DFT results

| formula | space group | theory | result |
|---|---|---|---|
| YNb2Ru2 | I4/mmm | r²SCAN | minimum Ru–Ru interatomic distance 2.53 Å; nearest-neighbour bond length d(Nb–Ru) 2.57 Å; nearest-neighbour bond length d(Y–Ru) 3.34 Å |
| Al5CuW2 | P4/mmm, tetragonal | r²SCAN | minimum Al–Al interatomic distance 2.66 Å; nearest-neighbour bond length d(W–Al) 2.66 Å; nearest-neighbour bond length d(W–Cu) 2.66 Å |
| CoGeSe | P21 | r²SCAN | nearest-neighbour bond length d(Co–Se) 2.28 Å; nearest-neighbour bond length d(Co–Ge) 2.32 Å |
| Ir7Mg4Si6 | Im-3m, cubic | r²SCAN | nearest-neighbour bond length d(Ir–Si) 2.48 Å; nearest-neighbour bond length d(Mg–Ir) 2.81 Å |
| AlNdGe2O7 | P21/c, monoclinic | r²SCAN | nearest-neighbour bond length d(Ge–O) 1.71 Å; nearest-neighbour bond length d(Al–O) 1.78 Å; nearest-neighbour bond length d(Nd–O) 2.36 Å |
| Ti4BC2 | Cmcm, orthorhombic | r²SCAN | nearest-neighbour bond length d(Ti–C) 2.09 Å; nearest-neighbour bond length d(Ti–B) 2.24 Å |
| AgLaCaSi3 | Fmmm, orthorhombic | r²SCAN | minimum Si–Si interatomic distance 2.35 Å; nearest-neighbour bond length d(Ag–Si) 2.45 Å; nearest-neighbour bond length d(Ca–Si) 3.20 Å; nearest-neighbour bond length d(La–Si) 3.27 Å |
| Zr12In3Al | P4/mmm | r²SCAN | nearest-neighbour bond length d(Zr–Al) 3.08 Å; minimum Zr–Zr interatomic distance 3.08 Å; nearest-neighbour bond length d(Zr–In) 3.14 Å |